Computed values

DFT (PBEsol) gives a film with its surfaces parallel to the (001) planes of ordered Mg0.2Cd0.8O (slab thickness of about 9 Å) an ionisation energy of 4.93 eV.
HSE06+D3 predicts that an atomically thin sheet of magnesium molybdate (space group C2/c) (2-layer) has an ionisation energy of 9.19 eV.
hybrid DFT (HSE06) gives Hg2S3TeZn2(11-20) surface (space group P3m1) (10.1 Å thick) an ionisation energy of 5.45 eV.
TASK gives zircon-type holmium vanadate(1 0 0) surface (7.1 Å thick) an ionisation energy of 6.32 eV.
HLE16 gives scheelite-type caesium pertechnetate(0 0 1) surface (space group I41/a) (10.4 Å thick) an ionisation energy of 9.14 eV.
DFT (PBEsol) gives the (100) surface of FrTl2Cl3 (space group I4/mmm) (7.0 Å film) an ionisation energy of 5.23 eV.
hybrid DFT (HSE06) predicts that Cl6CrNaTl2(10-10) surface (space group P-3m1) (6.0 Å thick) has an ionisation energy of 7.40 eV.
HISS+SOC gives Pb4SSe2Te(1 1 0) surface (space group P4/mmm) (9.2 Å thick) an ionisation energy of 4.66 eV.
vdW-DF3-opt2 predicts that W-site Cr in a sheet of ordered W0.5Mo0.5Te2 (substituted fraction x = 1/6) has an ionisation energy of 5.06 eV.
TM predicts that Cd2HgSeTe2(0 1 0) surface (space group Cmc21) (3.9 Å thick) has an ionisation energy of 5.37 eV.
hybrid DFT (HSE06) gives GaNiO3(0 0 1) surface (space group R-3) (8.8 Å thick) an ionisation energy of 6.70 eV.
DFT (PBEsol) predicts that the (010) surface of Pb4SSe3 (space group C2/m) (10.7 Å film) has an ionisation energy of 4.48 eV.
HISS predicts that AuBaS3Sc(1 1 0) surface (space group Cmcm) (7.6 Å thick) has an ionisation energy of 5.88 eV.
DFT (r2SCAN) gives Ca6OSn2(10-10) surface (space group P-3m1) (11.9 Å thick) an ionisation energy of 3.61 eV.
r²SCAN+D3(BJ) predicts that a sheet of WSSe (space group Pmma) (4 layers) has an ionisation energy of 5.13 eV.
optB88-vdW predicts that N3Sc2Y(1 0 0) surface (space group Pmmn) (9.7 Å thick) has an ionisation energy of 3.32 eV.